Computed values

PdSeO3 (P2_1/m), freestanding sheet, 2 monolayers by LAK -> EA 3.99 eV
Co2GeSi (P2_1), (001)-oriented surface, 13.5-Å-thick slab by LDA -> vacuum work function 4.80 eV
LiFe6Si2Ge2 (R3m) by PET-OMat-S (machine-learned potential) -> bulk modulus B 145 GPa
TaMo2SnSe6S2 (P-6m2) by LDA -> ΔH_f -0.60 eV per atom